DFT results

PBEsol gives Mg2ScZn [I4/mmm] an atomic volume of 19.8 Å³/atom.
PBEsol gives Ga5Mg [#155] a cell length a of 5.129 angstrom and a unit-cell parameter c of 14.23 angstrom.
MS1 predicts that Ga_Sb in Pt2PdSb2 [#166] (1 of 14 replaced) (remark: doubtful: it includes the strain energy of another functional's geometry) has a ΔE_sub of 0.23 eV.
HSE06 gives Ag_Pt (next to 1 Al, 7 Pt and 4 Zn) in AlZn2Pt5 [#55] (1 of 20 replaced) a near-Fermi-level density of states (DOS, window half-width ≈ 0.4 eV) of 0.228 states/eV per atom.
PBEsol gives Ge_Si (4-fold site) in Pd4MgSr2Si3 [#115] (1 of 12 replaced) a near-Fermi-level density of states (DOS, window half-width ≈ 0.4 eV) of 0.520 states/eV per atom.
PBEsol gives Zn2IrTi(110) [#216] (thickness t = 12.9 Å) (remark: doubtful: the cells may differ in a second way, such as a distortion that only some of them made, so their differences needn't come from the stated change) an electron work function of 4.38 eV.
PBEsol gives Nb_Sc (14-fold site) in Ru4VSc3 [#123] (1 of 12 replaced) a near-Fermi-level density of states (DOS, window half-width ≈ 0.4 eV) of 0.554 states/eV per atom.
r²SCAN+D3(BJ) predicts that neutral V_Se (site 2 of 6) in ScSb3Se6 [#1] (supercell size: 30 atoms, reference: pure elements) (remark: doubtful: it includes the strain energy of another functional's geometry) has an E_form of 2.12 eV.